Calculated properties

Heusler InZrNi₂ | r2SCAN + Boltzmann transport with electron-phonon scattering (remark: this method missed its lab check) | electron-phonon resistivity ρe-ph at T = 295 K 48.1 μΩ·cm | EMFP at 295 K (ρλ product / phonon-limited resistivity) 2.21 nm
L12 Ni3Sn [Pm-3m] | PBEsol + Boltzmann transport with electron-phonon scattering (remark: the same calculation in r2SCAN missed its lab check) | electron-phonon resistivity ρe-ph at T = 295 K 32.9 μΩ·cm | EMFP at 295 K (ρλ product / phonon-limited resistivity) 9.58 nm
fcc La | PBEsol + Boltzmann transport with electron-phonon scattering (remark: the structure isn't fully relaxed; the lattice has imaginary phonons at 295 K in one or more functionals; the mean free path is too short for Boltzmann transport to be reliable; the phonons aren't converged) | electron-phonon resistivity ρe-ph at T = 295 K 96.4 μΩ·cm | EMFP at 295 K (ρλ product / phonon-limited resistivity) 0.728 nm
In₃Mg [Pm3̄m] | r2SCAN + Boltzmann transport with electron-phonon scattering (remark: this method missed its lab check) | electron-phonon resistivity ρe-ph at T = 295 K 8.05 μΩ·cm | EMFP at 295 K (ρλ product / phonon-limited resistivity) 12.0 nm
CsCl-type MgLa | r2SCAN + Boltzmann transport with electron-phonon scattering (remark: this method missed its lab check; the phonons aren't converged) | electron-phonon resistivity ρe-ph at T = 295 K 60.1 μΩ·cm | EMFP at 295 K (ρλ product / phonon-limited resistivity) 2.66 nm
L12 Rh₃Ta | PBEsol + Boltzmann transport with electron-phonon scattering (remark: the same calculation in r2SCAN missed its lab check) | electron-phonon resistivity ρe-ph at T = 295 K 7.94 μΩ·cm | EMFP at 295 K (ρλ product / phonon-limited resistivity) 12.2 nm
CsCl-type GaRu | r2SCAN+SOC + Boltzmann transport (remark: the same calculation in r2SCAN missed its lab check) | electron-phonon resistivity ρe-ph at T = 295 K 10.6 μΩ·cm | electron-phonon resistivity ρe-ph at T = 373 K 13.6 μΩ·cm | electron-phonon resistivity ρe-ph at T = 673 K 24.5 μΩ·cm
γ-ZrH [P4₂/mmc] | PBEsol + Boltzmann transport with electron-phonon scattering (remark: the same calculation in r2SCAN missed its lab check) | ρa(295 K), phonon-limited 33.8 μΩ·cm | electron-phonon resistivity at 295 K along [001] 16.7 μΩ·cm | 295 K lattice-scattering resistivity ρph (harmonic mean over the three principal axes) 25.2 μΩ·cm | EMFP at 295 K (ρλ product / phonon-limited resistivity) 4.85 nm
D022 Ni₃V | RPBE + Boltzmann transport with electron-phonon scattering (remark: the same calculation in r2SCAN missed its lab check) | ρa(295 K), phonon-limited 15.8 μΩ·cm | electron-phonon resistivity at 295 K along [001] 15.5 μΩ·cm | 295 K lattice-scattering resistivity ρph (harmonic mean over the three principal axes) 15.7 μΩ·cm | EMFP at 295 K (ρλ product / phonon-limited resistivity) 7.77 nm
PtLa [Cmcm] | RPBE + Boltzmann transport (remark: the same calculation in r2SCAN missed its lab check) | ρa(295 K), phonon-limited 17.7 μΩ·cm | electrical resistivity due to phonon scattering at 295 K, current along b 23.5 μΩ·cm | electron-phonon resistivity at 295 K along [001] 12.7 μΩ·cm | direction-averaged phonon-limited resistivity at 295 K 16.9 μΩ·cm
Sn₃Ca [Pm3̄m] | PBEsol + Boltzmann transport with electron-phonon scattering (remark: the same calculation in r2SCAN missed its lab check; the lattice has imaginary phonons at 295 K in one or more functionals) | electron-phonon resistivity ρe-ph at T = 295 K 17.9 μΩ·cm | EMFP at 295 K (ρλ product / phonon-limited resistivity) 11.0 nm
Li [Im3̄m] | r2SCAN + Boltzmann transport | electron-phonon resistivity ρe-ph at T = 295 K 9.87 μΩ·cm | electron-phonon resistivity ρe-ph at T = 373 K 12.8 μΩ·cm | electron-phonon resistivity ρe-ph at T = 673 K 23.6 μΩ·cm
Re₂C [P6₃/mmc] | r2SCAN+SOC + Boltzmann transport (remark: the same calculation in r2SCAN missed its lab check) | ρa(295 K), phonon-limited 11.3 μΩ·cm | electron-phonon resistivity at 295 K along [001] 4.56 μΩ·cm | direction-averaged phonon-limited resistivity at 295 K 7.56 μΩ·cm
rocksalt BiLu [Fm3̄m] | RPBE + Boltzmann transport with electron-phonon scattering (remark: the same calculation in r2SCAN missed its lab check; without dispersion, so weakly bound layers or chains may lie too far apart) | electron-phonon resistivity ρe-ph at T = 295 K 28.1 μΩ·cm | EMFP at 295 K (ρλ product / phonon-limited resistivity) 22.7 nm
B2 AlNi [Pm3̄m] | r2SCAN + Boltzmann transport (remark: this method missed its lab check) | electron-phonon resistivity ρe-ph at T = 295 K 5.29 μΩ·cm | electron-phonon resistivity ρe-ph at T = 373 K 6.91 μΩ·cm | electron-phonon resistivity ρe-ph at T = 673 K 12.9 μΩ·cm
Cu2TiAl [Fm-3m] | RPBE + Boltzmann transport with electron-phonon scattering (remark: the same calculation in r2SCAN missed its lab check) | electron-phonon resistivity ρe-ph at T = 295 K 16.9 μΩ·cm | EMFP at 295 K (ρλ product / phonon-limited resistivity) 7.01 nm
antifluorite Rh₂As | PBEsol + Boltzmann transport (remark: the same calculation in r2SCAN missed its lab check) | electron-phonon resistivity ρe-ph at T = 295 K 4.33 μΩ·cm | electron-phonon resistivity ρe-ph at T = 373 K 5.59 μΩ·cm | electron-phonon resistivity ρe-ph at T = 673 K 10.4 μΩ·cm
AlHf₂ [I4/mcm] | r2SCAN + Boltzmann transport with electron-phonon scattering (remark: this method missed its lab check) | ρa(295 K), phonon-limited 64.6 μΩ·cm | electron-phonon resistivity at 295 K along [001] 29.4 μΩ·cm | 295 K lattice-scattering resistivity ρph (harmonic mean over the three principal axes) 46.2 μΩ·cm | EMFP at 295 K (ρλ product / phonon-limited resistivity) 2.88 nm
HfAu3 [Pmmn], axes a < c < b | r2SCAN + Boltzmann transport with electron-phonon scattering (remark: this method missed its lab check) | ρa(295 K), phonon-limited 21.7 μΩ·cm | electrical resistivity due to phonon scattering at 295 K, current along b 14.4 μΩ·cm | electron-phonon resistivity at 295 K along [001] 34.3 μΩ·cm | 295 K lattice-scattering resistivity ρph (harmonic mean over the three principal axes) 20.8 μΩ·cm | EMFP at 295 K (ρλ product / phonon-limited resistivity) 6.82 nm
Cu3Au-type SnPd₃ | RPBE + Boltzmann transport with electron-phonon scattering (remark: the same calculation in r2SCAN missed its lab check) | electron-phonon resistivity ρe-ph at T = 295 K 29.3 μΩ·cm | EMFP at 295 K (ρλ product / phonon-limited resistivity) 18.8 nm
D019 Ni₃Zr [P6₃/mmc] | r2SCAN + Boltzmann transport with electron-phonon scattering (remark: this method missed its lab check) | ρa(295 K), phonon-limited 24.4 μΩ·cm | electron-phonon resistivity at 295 K along [001] 15.2 μΩ·cm | 295 K lattice-scattering resistivity ρph (harmonic mean over the three principal axes) 20.3 μΩ·cm | EMFP at 295 K (ρλ product / phonon-limited resistivity) 17.4 nm
half-Heusler AgMgSb | RPBE + Boltzmann transport with electron-phonon scattering (remark: the same calculation in r2SCAN missed its lab check; without dispersion, so weakly bound layers or chains may lie too far apart) | electron-phonon resistivity ρe-ph at T = 295 K 31.3 μΩ·cm | EMFP at 295 K (ρλ product / phonon-limited resistivity) 11.8 nm
Nb₂C [P3̄m1] | RPBE + Boltzmann transport with electron-phonon scattering (remark: the same calculation in r2SCAN missed its lab check; the lattice has imaginary phonons at 295 K in one or more functionals) | ρa(295 K), phonon-limited 35.0 μΩ·cm | electron-phonon resistivity at 295 K along [001] 30.8 μΩ·cm | 295 K lattice-scattering resistivity ρph (harmonic mean over the three principal axes) 33.5 μΩ·cm | EMFP at 295 K (ρλ product / phonon-limited resistivity) 6.74 nm
B2 AlSc [Pm3̄m] | r2SCAN + Boltzmann transport with electron-phonon scattering (remark: this method missed its lab check) | electron-phonon resistivity ρe-ph at T = 295 K 14.5 μΩ·cm | EMFP at 295 K (ρλ product / phonon-limited resistivity) 13.6 nm